Computed values

[HSE06] KY5S8 (C2/m): E (HSE06) = 52 GPa, shear modulus μ = 20 GPa, B = 39 GPa, minimum shear modulus = 12.5 GPa, minimum Poisson's ratio ν_min = 0.051
[HSE06] Bi13O20 (I23, #197): E (HSE06) = 71 GPa, shear modulus μ = 28 GPa, B = 50 GPa, minimum shear modulus = 20.2 GPa, minimum Poisson's ratio ν_min = 0.086